Calculated properties

When a neutral Ge vacancy (site 1 of 3) in ZrCr6Ge6 (P6/mmm) (39-atom cell) is calculated with DFT-LDA, the density of states within about 0.4 eV of the Fermi level is 0.854 states/eV per atom. When orthorhombic VRuCoPt intermetallic (#47) is calculated with HSE06 hybrid DFT, the density of states within about 0.4 eV of the Fermi level is 0.381 states/eV per atom. When a Hf_Ti center in tetragonal TiPd2 intermetallic (#139) (1-in-9 replacement) is calculated with N12, the density of states within about 0.4 eV of the Fermi level is 0.660 states/eV per atom. When tetragonal Fe2PtNi intermetallic (#139) is calculated with DFT (PBEsol), the density of states within about 0.4 eV of the Fermi level is 0.807 states/eV per atom, the spin polarisation near the Fermi level is -21.49 % and the largest spin moment on one atom is 2.729 μB. When monoclinic hafnium titanium nitride HfTi5N5 (#12) is calculated with r2SCAN meta-GGA, the density of states within about 0.4 eV of the Fermi level is 0.465 states/eV per atom. We ran MS0 on a C_O center in monoclinic scandium oxide Sc5O2 (#15) (dopant: C, 12.5%) and found that its density of states within about 0.4 eV of the Fermi level is 0.958 states/eV per atom. When tetragonal YRhBC (#129) is calculated with rMS-RPBEl, the density of states within about 0.4 eV of the Fermi level is 0.448 states/eV per atom. When a neutral H interstitial in Ag4SnBi (F-43m) (24-atom cell) is calculated with DFT (PBEsol), the density of states within about 0.4 eV of the Fermi level is 0.309 states/eV per atom. When tetragonal TaIrCoAl intermetallic (#99) is calculated with DFT (PBEsol), the density of states within about 0.4 eV of the Fermi level is 0.632 states/eV per atom. When Co substituting for Ti in alpha-Ti (P63/mmc) (1 in 36) is calculated with r2SCAN+rVV10, the density of states within about 0.4 eV of the Fermi level is 1.182 states/eV per atom. When a neutral V_Se center (site 4 of 4) in monoclinic Hf3TaS4Se4 (#8) (24 atoms/cell) is calculated with rVV10, the density of states within about 0.4 eV of the Fermi level is 0.480 states/eV per atom. When a neutral Co_Sn center in tetragonal La5CoSn intermetallic (#123) (28 atoms/cell) is calculated with r2SCAN meta-GGA, the density of states within about 0.4 eV of the Fermi level is 1.188 states/eV per atom. We ran SG4 on tetragonal Zr8Cu2GaPd intermetallic (#89) and found that its density of states within about 0.4 eV of the Fermi level is 1.214 states/eV per atom and its energy of mixing from Zr4CuGa and Zr4CuPd in the I422 structure is 16.06 meV/atom. We ran SOGGA11 on tetragonal Mg4Pd3In intermetallic (#123) and found that its density of states within about 0.4 eV of the Fermi level is 0.348 states/eV per atom. When monoclinic tantalum vanadium nitride TaVN (#8) is calculated with rev-vdW-DF2, the density of states within about 0.4 eV of the Fermi level is 0.534 states/eV per atom. We ran HSE12 on a neutral Hf_Rh center (8-fold site) in rhombohedral Hf3Rh4In intermetallic (#166) (32 atoms/cell) and found that its density of states within about 0.4 eV of the Fermi level is 0.458 states/eV per atom. When Gd substituting for Ti in ZrTiSe4 (P2/m) (1 in 4) is calculated with r2SCAN+D3(BJ), the density of states within about 0.4 eV of the Fermi level is 0.232 states/eV per atom, the spin polarisation near the Fermi level is 1.57 %, the net spin moment of the cell is 6.934 μB and the largest spin moment on one atom is 6.775 μB. When a neutral As_C center (next to 6 Zr) in trigonal ZrNbCAs (#164) (32 atoms/cell) is calculated with HISS, the density of states within about 0.4 eV of the Fermi level is 0.209 states/eV per atom. When a Na_Sr center in orthorhombic Sr2Pd4GeAs3 (#21) (1-in-6 replacement) is calculated with HSE06 hybrid DFT, the density of states within about 0.4 eV of the Fermi level is 0.410 states/eV per atom. We ran BEEF-vdW on a neutral V_Ni center (next to 8 Co, 2 Cu and 2 Ni) in orthorhombic Co6Ni3Cu intermetallic (#38) (30 atoms/cell) and found that its density of states within about 0.4 eV of the Fermi level is 1.067 states/eV per atom, its spin polarisation near the Fermi level is -71.57 %, its net spin moment of the cell is 35.35 μB and its largest spin moment on one atom is 1.746 μB. When K on the Ti site in gamma-TiAl (P4/mmm) (1 out of 16) is calculated with HSE06 hybrid DFT, the density of states within about 0.4 eV of the Fermi level is 0.580 states/eV per atom. When hexagonal zirconium tin phosphide Zr5Sn3P (#193) is calculated with SG4, the density of states within about 0.4 eV of the Fermi level is 0.528 states/eV per atom. We ran HSE06 hybrid DFT on CaMnFeSi2 (I-4m2) and found that its density of states within about 0.4 eV of the Fermi level is 0.455 states/eV per atom, its spin polarisation near the Fermi level is -11.37 % and its largest spin moment on one atom is 3.522 μB. When a neutral V_Sn center in tetragonal Ti5In2Sn intermetallic (#139) (40 atoms/cell) is calculated with vdW-DF3-opt1, the density of states within about 0.4 eV of the Fermi level is 1.144 states/eV per atom.